PBE run on Zn4SnGeSi2N8 (P1, #1), -3% biaxial strain parallel to (001), zero out-of-plane strain finished: average nearest-neighbour interatomic distance = 1.825 Å, shortest bond length from N to its first coordination sphere = 1.717 Å, d_max from N to its first coordination shell = 2.062 Å